A sheet of Mo3Se2S4 was studied in r2SCAN+rVV10, where its formation energy equals -0.9 eV atom⁻¹. Within r2SCAN, a (101̄0)-oriented CdMn₃Te₄ surface (No. 164) (3.7 Å thick layer) (remark: not the ground state) is found to have a density of states within about 0.2 eV of the Fermi energy of 0.467 states/eV per atom, a DOS spin polarization near EF of 35.25 % and a maximum local spin moment of 4.272 μ_B. Mn₆SnBi (No. 187) was studied in r2SCAN, where its density of states within about 0.4 eV of the Fermi energy equals 0.927 states/eV per atom, its DOS spin polarization near EF equals -17.52 % and its maximum local spin moment equals 3.199 μ_B. ZnHgIn₄S₈ (No. 216) was studied in revPBE, where its V/N equals 24 Å³/atom. A two-dimensional (2D) nanosheet of CuTe₂Cl (No. 14) (1L) was studied in PBE+D4, where its IP equals 5.0 eV. In4GaAs2Sb3 (Cm) was studied in PET-MAD-S 1.6 (machine-learned potential), where its V/N equals 31 Å³/atom. Within PBEsol, GaAlNAs (No. 156) is found to have a density of states within about 0.4 eV of the Fermi energy of 0.107 states/eV per atom. Ga₄N₃Cl₃ (No. 8) was studied in LDA (remark: doubtful: it includes the strain energy of another functional's geometry), where its formation energy equals -0.8 eV atom⁻¹. Within PBEsol, a thin (001)-oriented layer of Sr₂FeO₄ (slab thickness of about 12 Å, indexed in the ordered cell, Sr atoms nearest the surface replaced with Cd) is found to have a work function φ of 4.6 eV. a (0001)-oriented C40 niobium disilicide surface (No. 181) (4.4 Å thick layer) was studied in r2SCAN, where its density of states within about 0.2 eV of the Fermi energy equals 0.495 states/eV per atom. Within PBEsol, CSi₃ (No. 160) is found to have a lattice parameter a of 3.300 Å and a length of lattice vector c of 18.03 Å. Within PBE, P_Se (site 1 of 3) in HfSn₄S₇Se₃ (No. 1) (1 in every 6 substituted) (remark: doubtful: the moment doesn't fit the electron count, so bands are partly filled on this k-mesh) is found to have a total spin moment ms of the cell of 0.873 μ_B and a maximum local spin moment of 0.301 μ_B.